Compound, Symmetry, System, Theory, Remark, Log10 of the equilibrium concentration per lattice site at 400 °C (stoichiometric crystal), Log10 of the equilibrium concentration per lattice site at 400 °C (0.2 at.% excess Si), Log10 of the equilibrium concentration per lattice site at 400 °C (0.2 at.% excess W)
WSi2, I4/mmm, W vacancy, r²SCAN + dilute-defect thermodynamics with r²SCAN vibrations, this method missed its lab check on diffusion in compounds; may not be converged with the cell's size, -14.8, -2.5, -36.1